Simulation summary

At the HSE06+D3(BJ) level, orthorhombic C2H6Cl5SeTa [Cmc2_1, #36] (+1.12% shear, axes [001] and [100]) (remark: doubtful: the cell may not be fully relaxed) shows a computed E_gap of 3.25 eV.
At the RPA@r²SCAN level, orthorhombic CN [Pnnm, #58] shows a formation energy of 0.45 eV atom⁻¹.
According to r²SCAN+D3(BJ), Cs2SnCl3Br [I4mm] has a formation energy of -1.82 eV atom⁻¹.
At the DFT (PBEsol) level, Co6Ga5Ge [Cmmm] (spins alternating (001) planes) shows an average DOS within approximately ±0.4 eV of the Fermi level of 0.637 states/eV per atom, a highest spin moment of any atom of 0.391 Bohr magnetons and an energy relative to the ferromagnetically initialized state of 6.79 meV per Co atom.
According to HSE06+BSE, monoclinic C4H9N7 [P2_1/m, #11] has a binding energy of the lowest zero-momentum exciton of 2.922 eV, a lowest optically allowed excitonic transition energy of 4.748 eV and an index of refraction at 589 nm (excitons included) of 1.752.
At the AM05 level, tetragonal Na2MgH4 [I4/mmm, #139] shows a lowest zone-center optical phonon frequency (negative if imaginary) of 94.26 cm-1.
According to DFT (PBEsol), BaCrO4 [Pnma] has a formation energy of -2.50 eV atom⁻¹. Measurements on it find a formation enthalpy of -1428 kJ/mol (298 K).
According to r²SCAN+rVV10, monoclinic Mo2SSe3 [Cm, #8] has an atomic volume of 20.9 Å3/atom.
According to DFT (PBEsol), triclinic Cu4Hg2SiGeS4Se4 [P1, #1] has an atomic volume of 20.7 Å3/atom.
According to HSE12s, rhombohedral Sc4PtAg2Ga [R-3m, #166] has a computed E_gap of 0.00 eV.
According to DFT (PBEsol), HfMnCoPt [Pmmm] has a theoretical density of 14.20 g/cm3, an average distance from each atom to its closest neighbor of 2.661 Å, a length of lattice vector a of 3.654 Å, a b of 3.870 Å, a cell parameter along the c axis of 4.032 Å and a mean distance between the hafnium site and the 12 closest atoms of 2.725 Å.
At the HSE06 hybrid DFT level, cubic Y3SiN [Pm-3m, #221] (remark: doubtful: it includes the strain energy of another functional's geometry) shows a formation energy of -1.02 eV atom⁻¹.
According to r2SCAN meta-GGA, tetragonal TaTiPt2 [P4/mmm, #123] has a formation energy of -0.71 eV atom⁻¹.
According to DFT (PBEsol), SnCd3SeTe3 [Amm2] has an atomic volume of 31.6 Å3/atom.
According to r2SCAN meta-GGA, rhombohedral Sc4Pt2PdNi [R-3m, #166] (at p = 4 GPa) has a length of lattice vector a of 4.567 Å, a cell parameter along the c axis of 22.37 Å, a theoretical density of 9.062 g/cm3, an average distance from each atom to its closest neighbor of 2.754 Å, a shortest Sc–neighbor distance in the first coordination shell of 2.744 Å and a longest Sc–X distance (X = first-shell neighbor) of 3.226 Å.
At the r2SCAN meta-GGA level, tetragonal Y2SiWO8 [I-4, #82] shows an electron band mass of 2.23 m₀.